## GaN (space group P63mc) doped with 2.7×10²¹ cm⁻³ In (6.25% of the Ga sublattice), regularly spaced neutral dopants, constrained to the pristine r2SCAN cell, no SO coupling
TASK on r2SCAN geometries results
remark: not checked against measurements
v_doped/v_undoped (conduction band velocity, supercell folding corrected, at the filling level for one electron per dopant): 0.98
Bloch spectral weight of the unfolded CB where EF would lie if each dopant donated one electron: 96 %
In contribution to the conduction band at the energy reached by filling it with one electron per dopant: 5.4 %
conduction-band character from the original atom on the dopant site before substitution, at the one-electron-per-dopant Fermi level: 2.3 %

## InGaZnO4 (R3m) with V on 11.1% of the Zn sites (1.4×10²¹ cm⁻³), crystal with Ga and Zn in separate layers, periodic array of neutral dopants, at the undoped r2SCAN lattice, no spin-orbit coupling
HSE06 on r2SCAN geometries results
remark: not checked against measurements
Fermi velocity relative to that of the undoped band, corrected for supercell zone folding: 1.01
spectral weight of the band crossing EF after unfolding: 98 %
V-derived fraction of the band at the Fermi level EF: 1.0 %
host band weight on the substitution site before doping (at the Fermi surface): 0.9 %

## GaN (P63mc) with Ca on 6.25% of the Ga sites (2.7×10²¹ cm⁻³), periodic array of neutral dopants, at the undoped r2SCAN lattice, no spin-orbit coupling
DFT-r2SCAN results
remark: not checked against measurements
doped-to-pristine valence band velocity ratio with band folding removed, at the level reached by one hole per dopant: 0.87
unfolded valence-band spectral weight retained at the filling level for one hole per dopant atom: 61 %
Ca character of the VB at the one-hole-per-dopant Fermi level: 1.1 %
fraction of undoped valence-band states on the atom that the dopant replaces, at EF for one hole per dopant: 1.5 %

## heavily doped CdTe (F-43m) with 1.56% substitution of Te by Cl ([Cl] = 2.3×10²⁰ cm⁻³), without spin-orbit coupling, r2SCAN+rVV10 cell size and shape kept as before doping, periodically spaced neutral dopants
DFT-r2SCAN results
remark: not checked against measurements
Fermi velocity relative to that of the undoped band, corrected for supercell zone folding: 0.94
spectral weight of the band crossing EF after unfolding: 78 %
Cl-derived fraction of the band at the Fermi level EF: 2.1 %
host band weight on the substitution site before doping (at the Fermi surface): 0.9 %

## InAlP₂ (P-4m2) doped with germanium to 6.8×10²⁰ cm⁻³ (6.25% of the indium sites), neutral dopants arranged periodically in an ordered alloy, fixed undoped r2SCAN cell, without spin-orbit interaction
LAK on r2SCAN geometries results
remark: not checked against measurements
v_doped/v_undoped (conduction band velocity, supercell folding corrected, at the filling level for one electron per dopant): 1.09
Bloch spectral weight of the unfolded CB where EF would lie if each dopant donated one electron: 78 %
Ge contribution to the conduction band at the energy reached by filling it with one electron per dopant: 5.6 %
conduction-band character from the original atom on the dopant site before substitution, at the one-electron-per-dopant Fermi level: 2.6 %

## 3C-SiC (F-43m) with V on 1.56% of the Si sites (7.6×10²⁰ cm⁻³), periodic array of neutral dopants, at the undoped r2SCAN lattice, site symmetry -42m, no spin-orbit coupling
TASK on r2SCAN geometries results
remark: not checked against measurements; another form is close in energy, and other methods may prefer it
v_doped/v_undoped (conduction band velocity, supercell folding corrected, at the filling level for one electron per dopant): 0.87
Bloch spectral weight of the unfolded CB where EF would lie if each dopant donated one electron: 86 %
V contribution to the conduction band at the energy reached by filling it with one electron per dopant: 15 %
conduction-band character from the original atom on the dopant site before substitution, at the one-electron-per-dopant Fermi level: 1.1 %

## Ge (Fd-3m) with Ti on 0.781% of the Ge sites (3.4×10²⁰ cm⁻³), periodic array of neutral dopants, at the undoped r2SCAN lattice, no spin-orbit coupling, conduction band edge taken at L
DFT-r2SCAN results
remark: not checked against measurements
v_doped/v_undoped (conduction band velocity, supercell folding corrected, at the filling level for one electron per dopant): 0.73
Bloch spectral weight of the unfolded CB where EF would lie if each dopant donated one electron: 87 %
Ti contribution to the conduction band at the energy reached by filling it with one electron per dopant: 12 %
conduction-band character from the original atom on the dopant site before substitution, at the one-electron-per-dopant Fermi level: 0.8 %

## heavily doped InGaZnO₄ (R3m) in which 1.4×10²¹ manganese atoms per cm³ replace 11.1% of the gallium atoms, crystal with separate Ga and Zn layers, neutral dopants in a periodic supercell, undoped r2SCAN lattice parameters, without SOC
TASK on r2SCAN geometries results
remark: not checked against measurements
v_doped/v_undoped (conduction band velocity, supercell folding corrected, at the filling level for one electron per dopant): 0.97
Bloch spectral weight of the unfolded CB where EF would lie if each dopant donated one electron: 96 %
Mn contribution to the conduction band at the energy reached by filling it with one electron per dopant: 2.0 %
conduction-band character from the original atom on the dopant site before substitution, at the one-electron-per-dopant Fermi level: 2.1 %

## heavily doped InP (F-43m) with 3.12% substitution of In by Ca ([Ca] = 6.1×10²⁰ cm⁻³), without spin-orbit coupling, r2SCAN+rVV10 cell size and shape kept as before doping, periodically spaced neutral dopants
TASK on r2SCAN geometries results
remark: not checked against measurements
Fermi velocity relative to that of the undoped band, corrected for supercell zone folding: 0.82
spectral weight of the band crossing EF after unfolding: 86 %
Ca-derived fraction of the band at the Fermi level EF: 2.2 %
host band weight on the substitution site before doping (at the Fermi surface): 0.8 %

## F-43m GaP with [Ge_P] = 1.5×10²¹ cm⁻³ (6.25% of P sites), regularly spaced neutral dopants, constrained to the pristine r2SCAN cell, no SO coupling
HSE06 on r2SCAN geometries results
remark: not checked against measurements; the mass is rough, as the band is strongly mixed
Fermi velocity relative to that of the undoped band, corrected for supercell zone folding: 1.04

## Zn₂SnO₄ (P₄₁₂₂) with 6.25% of the Sn atoms replaced by Hf (7.7×10²⁰ cm⁻³), regularly spaced neutral dopants, constrained to the pristine r2SCAN cell, no SO coupling
DFT-r2SCAN results
remark: not checked against measurements
v_doped/v_undoped (conduction band velocity, supercell folding corrected, at the filling level for one electron per dopant): 0.99
Bloch spectral weight of the unfolded CB where EF would lie if each dopant donated one electron: 98 %
Hf contribution to the conduction band at the energy reached by filling it with one electron per dopant: 0.3 %
conduction-band character from the original atom on the dopant site before substitution, at the one-electron-per-dopant Fermi level: 1.3 %

## MgZnO₂:Sn (Pmc2₁, No. 26) with Sn substituting for 3.12% of the Mg (6.6×10²⁰ cm⁻³), neutral dopants arranged periodically in an ordered alloy, fixed undoped r2SCAN cell, without spin-orbit interaction
LAK on r2SCAN geometries results
remark: not checked against measurements
v_doped/v_undoped (conduction band velocity, supercell folding corrected, at the filling level for one electron per dopant): 0.91
Bloch spectral weight of the unfolded CB where EF would lie if each dopant donated one electron: 84 %
Sn contribution to the conduction band at the energy reached by filling it with one electron per dopant: 3.2 %
conduction-band character from the original atom on the dopant site before substitution, at the one-electron-per-dopant Fermi level: 0.3 %

## GaAlAs2 (P-4m2) with Mg on 12.5% of the Al sites (1.4×10²¹ cm⁻³), ordered alloy, periodic array of neutral dopants, at the undoped r2SCAN lattice, no spin-orbit coupling
HSE06 on r2SCAN geometries results
remark: not checked against measurements
Fermi velocity relative to that of the undoped band, corrected for supercell zone folding: 0.95
spectral weight of the band crossing EF after unfolding: 83 %
Mg-derived fraction of the band at the Fermi level EF: 1.4 %
host band weight on the substitution site before doping (at the Fermi surface): 1.1 %

## Ge-doped InN (P63mc, 1.39% of In sites substituted, 4.5×10²⁰ cm⁻³), regularly spaced neutral dopants, constrained to the pristine r2SCAN cell, no SO coupling
TASK on r2SCAN geometries results
remark: not checked against measurements
Fermi velocity relative to that of the undoped band, corrected for supercell zone folding: 1
spectral weight of the band crossing EF after unfolding: 98 %
Ge-derived fraction of the band at the Fermi level EF: 0.6 %
host band weight on the substitution site before doping (at the Fermi surface): 0.5 %

## heavily doped ZnTe (F-43m) with 3.12% substitution of Zn by Li ([Li] = 5.6×10²⁰ cm⁻³), without spin-orbit coupling, r2SCAN+rVV10 cell size and shape kept as before doping, periodically spaced neutral dopants
DFT-r2SCAN results
remark: not checked against measurements
Fermi velocity relative to that of the undoped band, corrected for supercell zone folding: 0.97
spectral weight of the band crossing EF after unfolding: 97 %
Li-derived fraction of the band at the Fermi level EF: 0.4 %
host band weight on the substitution site before doping (at the Fermi surface): 0.5 %

## F-43m InP with [As_P] = 1.2×10²¹ cm⁻³ (6.25% of P sites), without spin-orbit coupling, r2SCAN+rVV10 cell size and shape kept as before doping, periodically spaced neutral dopants
DFT-r2SCAN results
remark: not checked against measurements
v_doped/v_undoped (conduction band velocity, supercell folding corrected, at the filling level for one electron per dopant): 1.01
Bloch spectral weight of the unfolded CB where EF would lie if each dopant donated one electron: 99 %
As contribution to the conduction band at the energy reached by filling it with one electron per dopant: 2.1 %
conduction-band character from the original atom on the dopant site before substitution, at the one-electron-per-dopant Fermi level: 2.6 %